Calculated properties

formula; case; method; remark; result
the reaction CHCHCCHCHC* → CCHCHCCHC* + H* on Si-terminated C49-TiSi2(021) (axes a < c < b); -; harmonic transition-state theory on r²SCAN+rVV10//rev-vdW-DF2; the same calculation in rev-vdW-DF2 missed its lab check on barriers; log10 of the reverse rate coefficient in s⁻¹ per surface site at 300 °C, for unit coverages of the reacting species 9.1
the reaction Rh(cyclo[CH2CHCHCHCHCH])(EtCp)* → Rh(EtCp)* + cyclo[CH2CHCHCHCHCH]* on Rh(211); -; harmonic transition-state theory on RPBE//rev-vdW-DF2; -; log10 of the reverse rate coefficient in s⁻¹ per surface site at 300 °C, for unit coverages of the reacting species 6.2
transfer of one bromine atom from adsorbed MoBr3 to the Mo/N-terminated β-Mo2N(001) surface to leave adsorbed MoBr2; -; harmonic transition-state theory on optB88-vdW//rev-vdW-DF2; "the same calculation in rev-vdW-DF2 missed its lab check on barriers; no saddle, as the path falls straight to the products; a reactant or product has no intact minimum"; log10 of the reverse rate coefficient in s⁻¹ per surface site at 300 °C, for unit coverages of the reacting species 6.3
loss of one H atom from adsorbed SiHCl to the Mo(111) surface, leaving SiCl* and H*; -; harmonic transition-state theory on rev-vdW-DF2; "this method missed its lab check on barriers; only an estimate, as no saddle converged; a reactant or product has no intact minimum"; log10 of the reverse rate coefficient in s⁻¹ per surface site at 300 °C, for unit coverages of the reacting species 4.9
reaction H2O* + F* → HF* + OH* on the Ru(0001) surface; -; harmonic transition-state theory on rev-vdW-DF2; this method missed its lab check on barriers; log10 of the reverse rate coefficient in s⁻¹ per surface site at 300 °C, for unit coverages of the reacting species 12.3
loss of one H atom from adsorbed AlHI to the Al/Co-terminated CoAl(110) surface, leaving AlI* and H*; -; harmonic transition-state theory on RPBE//rev-vdW-DF2; -; log10 of the reverse rate coefficient in s⁻¹ per surface site at 300 °C, for unit coverages of the reacting species 11.7
Me-amd* + BH2* formation from BH2N(C(CH3)(NCH3))(CH3)* on a (111)-oriented Ir surface; Me-amd: N,N'-dimethylacetamidinate; harmonic transition-state theory on RPBE//rev-vdW-DF2; "only an estimate, as no saddle converged; further bonds break past the saddle"; "log10 of the reverse rate coefficient in s⁻¹ per surface site at 300 °C, for unit coverages of the reacting species 6.6; log10 of the reaction probability per gas-surface collision at 300 °C -4.7"
loss of one H atom from adsorbed AlHI to the Al/Rh-terminated RhAl(110) surface, leaving AlI* and H*; -; harmonic transition-state theory on RPBE//rev-vdW-DF2; -; log10 of the reverse rate coefficient in s⁻¹ per surface site at 300 °C, for unit coverages of the reacting species 12.1
the reaction MoOI2* → MoOI* + I* on Si-terminated hexagonal MoSi2(10-11); -; harmonic transition-state theory on RPBE//rev-vdW-DF2; "the surface itself rearranges; the barrier may be too low, as DFT didn't follow the whole path"; log10 of the reverse rate coefficient in s⁻¹ per surface site at 300 °C, for unit coverages of the reacting species 8.1
loss of one H atom from adsorbed SiHI2 to the Cu(111) surface, leaving SiI2* and H*; -; harmonic transition-state theory on r²SCAN+rVV10//rev-vdW-DF2; "the same calculation in rev-vdW-DF2 missed its lab check on barriers; only an estimate, as no saddle converged; a reactant or product has no intact minimum"; log10 of the reverse rate coefficient in s⁻¹ per surface site at 300 °C, for unit coverages of the reacting species 13.1
the reaction SiH4* + Cl* → SiH3* + HCl* on Ni/Si-terminated NiSi(010) (axes b < a < c); -; harmonic transition-state theory on optB88-vdW//rev-vdW-DF2; "the same calculation in rev-vdW-DF2 missed its lab check on barriers; a pose with a barely broken bond is lower"; log10 of the reverse rate coefficient in s⁻¹ per surface site at 300 °C, for unit coverages of the reacting species 10.2
elementary step Al(CH3)3* + TiI4* → Al(CH3)3I* + TiI3* on the Al-terminated (110) surface of γ-TiAl; -; harmonic transition-state theory on r²SCAN+rVV10//rev-vdW-DF2; "the same calculation in rev-vdW-DF2 missed its lab check on barriers; the energy of spin polarization is rev-vdW-DF2's; the saddle is only one stage's, and another may be higher; DFT didn't follow the whole path; the slab's lower magnetic state isn't used"; log10 of the reverse rate coefficient in s⁻¹ per surface site at 300 °C, for unit coverages of the reacting species 2.9
the reaction TiCpCl3* → Ti(cyclo[CCHCHCHCH])Cl3* + H* on Si-terminated TiSi(210) (axes b < c < a); -; harmonic transition-state theory on RPBE//rev-vdW-DF2; "a bond is so stretched that an adsorbate may be little more than its pieces; the barrier may be too low, as DFT didn't follow the whole path"; log10 of the reverse rate coefficient in s⁻¹ per surface site at 300 °C, for unit coverages of the reacting species 5.5
W(C2H4)Br4* dissociation into WBr4* and C2H4* on W(110); -; harmonic transition-state theory on rev-vdW-DF2; "this method missed its lab check on barriers; only an estimate, as no saddle converged; a reactant or product has no intact minimum"; log10 of the reverse rate coefficient in s⁻¹ per surface site at 300 °C, for unit coverages of the reacting species 2.7
conversion of adsorbed Al(CH3)2 and adsorbed CuI into adsorbed Al(CH3)2I and adsorbed Cu on Al-terminated θ-CuAl2(001); -; harmonic transition-state theory on optB88-vdW//rev-vdW-DF2; "the same calculation in rev-vdW-DF2 missed its lab check on barriers; the surface itself rearranges"; log10 of the reverse rate coefficient in s⁻¹ per surface site at 300 °C, for unit coverages of the reacting species 5.5
the reaction CH3O* → CH3* + O* on Si-terminated PtSi(011) (axes b < a < c); -; harmonic transition-state theory on optB88-vdW//rev-vdW-DF2; "the same calculation in rev-vdW-DF2 missed its lab check on barriers; the surface itself rearranges"; log10 of the reverse rate coefficient in s⁻¹ per surface site at 300 °C, for unit coverages of the reacting species -10.9
surface reaction Al(CH3)3I* + ScI2* ⟶ Al(CH3)2I* + Sc(CH3)I2* on the Al/Sc-terminated Al3Sc(111) slab; -; harmonic transition-state theory on r²SCAN+rVV10//rev-vdW-DF2; "the same calculation in rev-vdW-DF2 missed its lab check on barriers; the saddle is only one stage's, and another may be higher; DFT didn't follow the whole path"; log10 of the reverse rate coefficient in s⁻¹ per surface site at 300 °C, for unit coverages of the reacting species 5.4